First-principles data

Li₂EuGeSeS₃ [Cm] by r2SCAN shifted to the HSE06 gap → calculated optical absorption onset relative to Eg 0.10 eV, direct absorption edge (α = 10 μm⁻¹) 2.92 eV, α_dir(589 nm) 0.00 per μm, ideal solar cell efficiency for a 0.5 μm thick absorber with direct absorption only 17.5 %
K₅AgO₂Cl₂ [Cmmm] by r2SCAN+rVV10 → main component Vzz of the EFG tensor at Cl -1.01 ×10²¹ V/m², ηQ(Cl) 0.42, abs(CQ) for Cl 1.99 MHz, maximum chlorine nuclear quadrupole resonance (NQR) frequency 1.02 MHz
Ti₃InN [Cmcm] by r²SCAN → average interband ε₂ between 800 and 2500 nm 28
Mn₂Ga₄O₉ [C2/c] by r2SCAN+U shifted to the HSE06 gap → refractive index at 589 nm for light polarized at 42° to a 2.01, n(589 nm) at 11° from the b axis 2.17, refractive index at 589 nm at 47° to the c axis 2.19
ordered Sr₀.₂₅Ca₀.₇₅Br₂ [R3̄m] by r2SCAN+rVV10 → main component Vzz of the EFG tensor at Sr 2.87 ×10²¹ V/m², ηQ(Sr) 0.00, abs(CQ) for Sr 21.1 MHz, maximum strontium nuclear quadrupole resonance (NQR) frequency 3.52 MHz, main component Vzz of the EFG tensor at Ca 1.05 ×10²¹ V/m², ηQ(Ca) 0.27
La₂NiPdP₂ [P6̄m2] by r²SCAN → wavelength of the reflectance dip 440 nm, reflectance R(λ_dip) 34 %
PaCuSi [P6₃/mmc] by r²SCAN → absorptive part of the interband relative permittivity at 3 eV 10, absorptive part of the interband relative permittivity at 5 eV 9.9
C₆H₄Cu₂N₄S₂ [P2₁/c] by r2SCAN+rVV10 → B/G 3.05, compressional wave velocity 3.53 km/s, transverse speed of sound 1.68 km/s, average speed of sound 1.89 km/s, Debye characteristic temperature 241 K, κL,min 0.70 W/(m·K)
BaMg₄Ag₂ [P4₂/mnm] by r²SCAN → Ba-5d N(EF) per eV per Ba atom 1.11, Ag-4d N(EF) per eV per Ag atom 0.028
SrIrSn₂ [Cmcm] by r²SCAN → bulk elastic modulus 66 GPa
Mn₅VO₈ [C2/m] by r2SCAN+U → Mn 3d orbital occupancy per atom 5.1, VBM-referenced center of mass of the occupied Mn 3d partial DOS -2.78 eV, V 3d orbital occupancy per atom 2.9, VBM-referenced center of mass of the occupied V 3d partial DOS -4.84 eV, O 2p orbital occupancy per atom 5.1, VBM-referenced center of mass of the occupied O 2p partial DOS -3.97 eV
La2Pd4AgP3 [P-4m2] by r²SCAN → C_abs/V of a small sphere in water (400–700 nm) 16 μm²/μm³, C_abs/V of a small sphere in water (700–1350 nm) 7.6 μm²/μm³
BaLa2CuO5 [I4cm] by r2SCAN+U → Curie point 3.3 K, molecular-field ordering temperature 4.1 K, Curie-Weiss temperature θCW 4.1 K, width of the magnon spectrum 3.5 meV, spin-wave exchange stiffness D 13 meV Å², Aex 0.04 pJ/m; vs experiment: BaLa2CuO5 (422 phase, tetragonal, P4/mbm): Curie temperature 5.2 K
C₃H₄F₃NO [P2₁/c] by HSE → calculated minimum direct energy gap 6.74 eV, calculated band gap in the presence of spin-orbit coupling 6.74 eV
CuGaSiSe₄ [I4̄] by HSE → calculated minimum direct energy gap 2.64 eV, calculated band gap in the presence of spin-orbit coupling 2.58 eV
Y₂PtGe₂ [C2/m] by r²SCAN → volume per atom 20.9 Å3/atom
Ta₂Rh₃Pt₃ [Pmmm] by r²SCAN → shear modulus 141 GPa, elastic modulus 363 GPa, Poisson's ratio 0.29, volumetric mass density 17.4 g cm⁻³, bulk modulus 289 GPa, universal elastic anisotropy (AU) 0.26
C₂H₁₂FeN₁₀O₆ [P1̄] by r2SCAN+rVV10 → shear modulus 12.3 GPa, elastic modulus 32.1 GPa, Poisson's ratio 0.31, volumetric mass density 1.96 g cm⁻³, bulk modulus 17.4 GPa, universal elastic anisotropy (AU) 7.8
RbAgBaI₄ [P2₁/m] by r2SCAN+rVV10 → formation energy from the elements -1.45 eV per atom
Rb₂BeSiSe₄ [Fddd] by r2SCAN+rVV10 → Rb 4p orbital occupancy per atom 6.0, VBM-referenced center of mass of the occupied Rb 4p partial DOS -10.82 eV, Si 3p orbital occupancy per atom 2.2, Se 4p orbital occupancy per atom 4.7, VBM-referenced center of mass of the occupied Se 4p partial DOS -2.04 eV
Na₂PuBr₂Cl₄ [C2/m] by r2SCAN+U → Pu 6d orbital occupancy per atom 2.2, Pu 5f orbital occupancy per atom 4.8, VBM-referenced center of mass of the occupied Pu 5f partial DOS -2.04 eV, Br 4p orbital occupancy per atom 5.4, VBM-referenced center of mass of the occupied Br 4p partial DOS -1.23 eV, Cl 3p orbital occupancy per atom 5.4
SrCa₂Ag₂ [I4/mmm] by r²SCAN → absorptive part of the interband relative permittivity at 3 eV 2.0, absorptive part of the interband relative permittivity at 5 eV 2.7
La₂TaRh₃Ge₄ [P4̄m2] by r²SCAN → nearest-neighbour Rh–Ge distance 2.48 Å, nearest-neighbour Ta–Ge distance 2.63 Å, nearest-neighbour La–Ge distance 3.24 Å
SrAl₂Si₂O₈ [C2/c] by r2SCAN shifted to the HSE06 gap → direct absorption edge (α = 1 μm⁻¹) 7.36 eV, calculated optical absorption onset relative to Eg 0.82 eV, direct absorption edge (α = 10 μm⁻¹) 8.23 eV, α_dir(589 nm) 0.00 per μm, ideal solar cell efficiency for a 0.5 μm thick absorber with direct absorption only 0.0 %